Simulation summary

GaBAsP (R3m), uniaxial [1-100] strain of +0.75% by LDA => lowest optical phonon at the zone centre (negative if imaginary) 100.2 cm⁻¹
NbZrC2 (R-3m) by PBEsol => lowest optical phonon at the zone centre (negative if imaginary) 174.7 cm⁻¹
Al3As2Sb (P3m1) by PBEsol => lowest optical phonon at the zone centre (negative if imaginary) 50.49 cm⁻¹
SrFe2HfO6 (R32) by SevenNet-0 (machine-learned potential) => lowest optical phonon at the zone centre (negative if imaginary) -223.6 cm⁻¹
cadmium metatitanate (R-3), lattice parameters set to MgTiO3 values by PBE => lowest optical phonon at the zone centre (negative if imaginary) 117.3 cm⁻¹, mean electronic relative permittivity 5.661, long-wavelength refractive index (mean over directions) 2.379, birefringence (extraordinary less ordinary index) -0.185
Sc2ZrSiO7 (Cmc21) by SevenNet-0+D3(BJ) (machine-learned potential) => lowest optical phonon at the zone centre (negative if imaginary) -57.52 cm⁻¹
SeMoO6 (Cmmm) by PET-MAD-S 1.6 (machine-learned potential) => lowest optical phonon at the zone centre (negative if imaginary) -186.5 cm⁻¹
KYIrO4 (I4mm) by SevenNet-l3i5 (machine-learned potential) => lowest optical phonon at the zone centre (negative if imaginary) -96.80 cm⁻¹
W2Ta (Fmmm), +1.5% (001) biaxial strain by PBEsol => lowest optical phonon at the zone centre (negative if imaginary) 123.6 cm⁻¹
Si3Ge5 (Pmm2), +1.5% (100) biaxial strain by Tersoff (force field) => lowest optical phonon at the zone centre (negative if imaginary) 116.5 cm⁻¹
wurtzite InP (P63mc), +4.5% shear strain between [11-20] and [1-100] by PBE => lowest optical phonon at the zone centre (negative if imaginary) 51.84 cm⁻¹
IrLaSr2O6 (R-3) by MACE-MPA-0 (machine-learned potential) => lowest optical phonon at the zone centre (negative if imaginary) 79.51 cm⁻¹
Ni2MgO3 (P-3m1) by rigid-ion Morse (force field) => lowest optical phonon at the zone centre (negative if imaginary) 149.1 cm⁻¹
CrNbO4 (Cmmm) by PET-OMat-S (machine-learned potential) => lowest optical phonon at the zone centre (negative if imaginary) -143.4 cm⁻¹
CuPt-ordered Ga2PAs by GFN1-xTB (tight binding) => lowest optical phonon at the zone centre (negative if imaginary) 58.80 cm⁻¹
ZnSiN2 (R3m) by PBEsol => lowest optical phonon at the zone centre (negative if imaginary) 163.9 cm⁻¹
GaInSb2 (P3m1), uniaxial [11-20] strain of -2% by PBEsol => lowest optical phonon at the zone centre (negative if imaginary) 27.77 cm⁻¹
ZnMg3O4 (C2/m), +1.5% (001) biaxial strain by PBE => lowest optical phonon at the zone centre (negative if imaginary) 127.6 cm⁻¹
GeSi3 (P3m1), P = 1 GPa by Tersoff (force field) => lowest optical phonon at the zone centre (negative if imaginary) 144.1 cm⁻¹
YbNaSe2 (R-3m), uniaxial [1-100] strain of -3% by PBE => lowest optical phonon at the zone centre (negative if imaginary) 101.9 cm⁻¹
WSeTe, sheet, +1% biaxial strain in its plane by PET-OMat-S (machine-learned potential) => lowest optical phonon at the zone centre (negative if imaginary) 135.8 cm⁻¹
NiPd (P-6m2) by EAM (force field) => lowest optical phonon at the zone centre (negative if imaginary) 98.77 cm⁻¹
Co2RuTa (P4/mmm) by PBEsol => lowest optical phonon at the zone centre (negative if imaginary) 141.9 cm⁻¹
fluorite-type CoSi2 (Fm-3m) by GFN1-xTB (tight binding) => lowest optical phonon at the zone centre (negative if imaginary) 309.2 cm⁻¹
wurtzite GaAs (P63mc), +0.75% biaxial strain in the (0001) plane by PBEsol => lowest optical phonon at the zone centre (negative if imaginary) 53.15 cm⁻¹
HgCdS2 (P3m1), +2% axial strain along [0001] at fixed cross-section by PET-MAD-S 1.6 (machine-learned potential) => lowest optical phonon at the zone centre (negative if imaginary) 33.01 cm⁻¹
hcp scandium (P6_3/mmc) by r2SCAN => lowest optical phonon at the zone centre (negative if imaginary) 128.6 cm⁻¹
Sn2CdCa (P4/mmm), -1.2% (001) biaxial strain by PET-OMat-S (machine-learned potential) => lowest optical phonon at the zone centre (negative if imaginary) 56.30 cm⁻¹
CuNiAl (Pmmm) by PET-OMat-S (machine-learned potential) => lowest optical phonon at the zone centre (negative if imaginary) 88.08 cm⁻¹
FeLi2O3 (Cmc2_1) by PET-OMat-S (machine-learned potential) => lowest optical phonon at the zone centre (negative if imaginary) 106.7 cm⁻¹
TaBiCs4H12 (P-3m1) by PET-MAD-S 1.6+D3(BJ) (machine-learned potential) => lowest optical phonon at the zone centre (negative if imaginary) -145.8 cm⁻¹
Hg3Cd3S4Se2 (Cm) by SevenNet-0 (machine-learned potential) => lowest optical phonon at the zone centre (negative if imaginary) 18.91 cm⁻¹